{"formula": "one Se atom on free-standing graphene with a single C vacancy whose 3 rim atoms are replaced by N", "xc": "transition-state theory on r2SCAN+rVV10", "remark": "not checked against measurements; bonds of the sheet break open; the atom probably desorbs more easily than it passes; rough, by a factor of ten or more; no tunnelling", "log10 of the rate of crossing the barrier through the sheet in s⁻¹ (from where it lands, 25 °C)": -49.0, "log10 of the prefactor for crossing the barrier through the sheet in s⁻¹ (from where it lands, 25 °C)": 12.0, "log10 of the rate of crossing the barrier through the sheet in s⁻¹ (from where it lands, 400 °C)": -15.0, "log10 of the prefactor for crossing the barrier through the sheet in s⁻¹ (from where it lands, 400 °C)": 12.0}
{"formula": "isolated O2 molecule on free-standing graphene with a di-vacancy rimmed by 4 substitutional O atoms", "xc": "transition-state theory on r2SCAN+rVV10", "remark": "not checked against measurements; rough, by a factor of ten or more; no tunnelling", "log10 of the rate of crossing the barrier through the sheet in s⁻¹ (per opening, from the gas at 1 bar, 25 °C)": -61.0, "log10 of the prefactor for crossing the barrier through the sheet in s⁻¹ (per opening, from the gas at 1 bar, 25 °C)": 2.9, "log10 of the rate of crossing the barrier through the sheet in s⁻¹ (per opening, from the gas at 1 bar, 400 °C)": -24.7, "log10 of the prefactor for crossing the barrier through the sheet in s⁻¹ (per opening, from the gas at 1 bar, 400 °C)": 3.6}
{"formula": "lone Br atom on free-standing graphene with a 90°-rotated C-C bond (Stone-Wales defect)", "xc": "transition-state theory on RPBE-D3(0) on r2SCAN+rVV10 geometries", "remark": "not checked against measurements; bonds of the sheet break open; the atom probably desorbs more easily than it passes; rough, by a factor of ten or more; no tunnelling", "log10 of the rate of crossing the barrier through the sheet in s⁻¹ (from where it lands, 25 °C)": -116.8, "log10 of the rate of crossing the barrier through the sheet in s⁻¹ (from where it lands, 400 °C)": -45.5}
{"formula": "one chlorine atom on suspended defect-free monolayer 1H-MoS2", "xc": "transition-state theory on r2SCAN+rVV10", "remark": "not checked against measurements; bonds of the sheet break open; new bonds form within the sheet; the atom probably desorbs more easily than it passes; rough, by a factor of ten or more; no tunnelling", "log10 of the rate of crossing the barrier through the sheet in s⁻¹ (from where it lands, 25 °C)": -122.4, "log10 of the prefactor for crossing the barrier through the sheet in s⁻¹ (from where it lands, 25 °C)": 11.1, "log10 of the rate of crossing the barrier through the sheet in s⁻¹ (from where it lands, 400 °C)": -48.0, "log10 of the prefactor for crossing the barrier through the sheet in s⁻¹ (from where it lands, 400 °C)": 11.2}
{"formula": "one F atom on free-standing monolayer 1H-WSe2 with one Se vacancy in the upper face", "xc": "transition-state theory on rev-vdW-DF2 on r2SCAN+rVV10 geometries", "remark": "not checked against measurements; bonds of the sheet break open; the atom probably desorbs more easily than it passes; rough, by a factor of ten or more; no tunnelling", "log10 of the rate of crossing the barrier through the sheet in s⁻¹ (from where it lands from above, 25 °C)": -67.4, "log10 of the rate of crossing the barrier through the sheet in s⁻¹ (from where it lands from above, 400 °C)": -22.8}
{"formula": "individual Cl atom on an unsupported graphene layer without defects", "xc": "transition-state theory on HSE06-D3(BJ) on r2SCAN+rVV10 geometries", "remark": "not checked against measurements; bonds of the sheet break open; the atom probably desorbs more easily than it passes; rough, by a factor of ten or more; no tunnelling", "log10 of the rate of crossing the barrier through the sheet in s⁻¹ (from where it lands, 25 °C)": -226.9, "log10 of the rate of crossing the barrier through the sheet in s⁻¹ (from where it lands, 400 °C)": -94.6}
{"formula": "one F atom on free-standing graphene with a divacancy rebuilt as three pentagons and three heptagons", "xc": "transition-state theory on HSE06-D3(BJ) on r2SCAN+rVV10 geometries", "remark": "not checked against measurements; bonds of the sheet break open; the atom probably desorbs more easily than it passes; rough, by a factor of ten or more; no tunnelling", "log10 of the rate of crossing the barrier through the sheet in s⁻¹ (from where it lands, 25 °C)": -60.4, "log10 of the rate of crossing the barrier through the sheet in s⁻¹ (from where it lands, 400 °C)": -19.8}